Computed values

Compound & Case & Functional & Remark & Result \\
\hline
amorphous SiO$_{2}$ surface bearing 4.1 OH groups per nm² & reaction O-H* + Hf(MeCp)2Me(OMe) → O-Hf(MeCp)2Me* + MeOH (Hf(MeCp)2Me(OMe) = methoxo(methyl)bis(methylcyclopentadienyl)hafnium) at a full inhibitor layer of (dimethylamino)trimethylsilane (bound by SiMe3(NMe2) + H* → SiC3H9* + C2H7N; 2.8 per nm²), less one molecule per cell,, 1.45 nm² surface unit cell, gas-phase pressure of 10 Pa & transition-state theory on rev-vdW-DF2//r2SCAN+rVV10 & not checked against measurements; an unconfirmed saddle; one patch of a glass that a learned potential made; the slab has a lower form; with estimated vibrations & Arrhenius activation energy at 250 °C, relative to the adsorbed state 0.78 eV; log10 of the forward rate constant from the adsorbed state (s⁻¹) at 250 °C 3.3; common logarithm of the rate coefficient for the reverse process (per second) at 250 °C 12.4; log10 of the probability of reaction per gas-surface collision at 250 °C -8.6 \\
pristine Ru(0001) & reaction HfCp(NMe2)3 → C11H22HfN3* + H* (by C-H scission; HfCp(NMe2)3 = (cyclopentadienyl)tris(dimethylamido)hafnium) at a full inhibitor layer of N,N-dimethylaniline (bound by PhNMe2 → C8H10N* + ½ H2; 1.9 per nm²), 1.57 nm² surface unit cell, gas-phase pressure of 10 Pa & transition-state theory on optB88-vdW//r2SCAN+rVV10 & not checked against measurements; with estimated vibrations & Arrhenius activation energy at 250 °C, relative to the adsorbed state 1.29 eV; log10 of the forward rate constant from the adsorbed state (s⁻¹) at 250 °C -4.0; log10 of the probability of reaction per gas-surface collision at 250 °C -15.1 \\
amorphous Si3N4 with 4.3 NH2 and 4.3 NH per nm² & reaction N-H* + Ru(dmpd)2 → N-Ru(dmpd)* + Hdmpd (Ru(dmpd)2 = bis(2,4-dimethylpentadienyl)ruthenium) at a full inhibitor layer of acetic acid (bound by AcOH + NH2* → C2H3O2* + NH3; 4.3 per nm²), 1.16 nm² cell, gas at 10 Pa & transition-state theory on r2SCAN+rVV10 & not checked against measurements; a higher saddle may lie on the way; a spectator ligand has slipped on or left its metal; its edge-sharing tetrahedra may be unusually reactive; one patch of a glass that a learned potential made; the slab has a lower form; with estimated vibrations & Arrhenius activation energy at 250 °C, relative to the adsorbed state 3.36 eV; log10 of the prefactor of the reaction from the adsorbed state in s⁻¹ at 250 °C 12.9; log10 of the forward rate constant from the adsorbed state (s⁻¹) at 250 °C -19.5; common logarithm of the rate coefficient for the reverse process (per second) at 250 °C 8.6; log10 of the probability of reaction per gas-surface collision at 250 °C -31.7 \\
amorphous Al$_{2}$O$_{3}$ surface bearing 7.2 OH groups per nm² & reaction O-H* + Ru(EtCp)2 → O-Ru(EtCp)* + EtCpH (Ru(EtCp)2 = bis(ethylcyclopentadienyl)ruthenium) at a full inhibitor layer of (dimethylamino)trimethylsilane (bound by SiMe3(NMe2) + H* → SiC3H9* + C2H7N; 2.7 per nm²), 1.11 nm² surface unit cell, gas-phase pressure of 10 Pa & transition-state theory on r2SCAN+rVV10 & not checked against measurements; a higher saddle may lie on the way; from a constrained structure, not a true saddle; one patch of a glass that a learned potential made; the slab has a lower form; with estimated vibrations & Arrhenius activation energy at 250 °C, relative to the adsorbed state 3.48 eV; log10 of the prefactor of the reaction from the adsorbed state in s⁻¹ at 250 °C 11.9; log10 of the forward rate constant from the adsorbed state (s⁻¹) at 250 °C -21.7; log10 of the probability of reaction per gas-surface collision at 250 °C -33.7 \\